Calculated properties

[r²SCAN] Mo4Au3O12 (Im-3): cell length a = 7.680 angstrom, ρ = 8.554 g/cm³, average distance from each atom to its closest neighbor = 2.018 angstrom
[r²SCAN] Zn2Hg2SSe3 (P3m1): computed minimum direct energy gap = 0.271 eV
[r²SCAN] Fe1 Pt1 Se4 (P2₁/c) (remark: doubtful): density of states within about 0.4 eV of the Fermi energy = 0.686 states/eV per atom, G_VRH = 57.52 GPa, Young's modulus (Voigt–Reuss–Hill average) = 149.2 GPa, νH = 0.297, polycrystalline longitudinal elastic wave velocity vl = 4.745 km/s, polycrystalline transverse sound velocity = 2.551 km/s
[HSE12s] Ag1 Co1 Ni6 (P2/m): computed electronic band gap = 0.0 eV
[DFT-LDA] Bi4 In1 Se7 (P3̄m1) (remark: doubtful: it includes the strain energy of another functional's geometry): enthalpy of formation = -0.3 eV atom⁻¹
[GGA-PBEsol] Pd1 Pt1 Si1 (Pnma): density of states within about 0.4 eV of the Fermi energy = 0.181 states/eV per atom
[r²SCAN] C3 Ti2 W2 (R3̄m): ρ = 10.33 g/cm³, average distance from each atom to its closest neighbor = 2.119 angstrom, cell length a = 3.068 angstrom, c-axis lattice parameter = 29.54 angstrom, mean distance between the tungsten site and the 6 closest atoms = 2.189 angstrom
[GGA-PBEsol] Bi1 Ge1 Sc1 Te4, freestanding sheet, biaxial in-plane strain ε = +1.5% (remark: doubtful): CBM depth below vacuum = 4.9 eV